Computed values

| Formula | Case | Theory | Remark | Result |
|---|---|---|---|---|
| bare α-Al2O3 (0001) substrate | C atom (bonded to H, 2 C and Pt; one of 3 alike) of intact adsorbed Pt(MeCp)Me3, surface coverage 0.73 nm⁻² | r2SCAN+rVV10 | - | bond length C-H 1.08 Å; shortest bond length C-C 1.40 Å; longest bond length C-C 1.44 Å; bond length C-Pt 2.34 Å; height above the adsorbate-free surface's top heavy atom 2.8 Å |
| Mo(110), with half a layer of O in threefold hollows (2×1) | C atom (bonded to 3 H and C) of intact adsorbed EtSH, coverage 0.89 per nm² | r2SCAN+rVV10 | at best metastable, as a reacted form is lower | bond length C-H 1.09 Å; bond length C-C 1.51 Å; height above the adsorbate-free surface's top heavy atom 2.9 Å |
| bare Ir(111) | C atom (bonded to H, 2 C and Pt) of intact adsorbed Pt(MeCp)Me3, coverage 0.98 per nm² | r2SCAN+rVV10 | - | bond length C-H 1.08 Å; shortest bond length C-C 1.40 Å; longest bond length C-C 1.48 Å; bond length C-Pt 2.38 Å; height above the adsorbate-free surface's top heavy atom 2.9 Å |
| bare NiAl(110) | C atom (in C2H5; bonded to 3 H and C) of reacted GaEt3 (split into C4H10Ga (on Al and Ni) and C2H5 (on Al and Ni)), coverage 1.08 per nm² | r2SCAN+rVV10 | other products may be lower | bond length C-H 1.09 Å; bond length C-C 1.55 Å; height above the adsorbate-free surface's top heavy atom 2.8 Å |